## Sc4PdPt2 (space group #139)
DFT-r2SCAN results
density: 8.57 g/cm³
ΔE vs. competing phases: 81 meV atom⁻¹
cohesive energy (E_coh): 5.53 eV per atom
density of states at the Fermi level: 0.49 per eV per atom

## ordered Ni3Sn0.5Si0.5 (space group #123)
DFT-r2SCAN results
density: 9.03 g/cm³
ΔE vs. competing phases: 15 meV atom⁻¹
cohesive energy (E_coh): 4.75 eV per atom
density of states at the Fermi level: 0.48 per eV per atom

## Sc4GaTe3 (space group #13)
r2SCAN+rVV10 results
density: 5.39 g/cm³
ΔE vs. competing phases: 27 meV atom⁻¹
cohesive energy (E_coh): 4.61 eV per atom
density of states at the Fermi level: 0.36 per eV per atom

## ZnAlAsSe (space group #160)
DFT-r2SCAN results
density: 4.49 g/cm³
ΔE vs. competing phases: 1 meV atom⁻¹
cohesive energy (E_coh): 3.35 eV per atom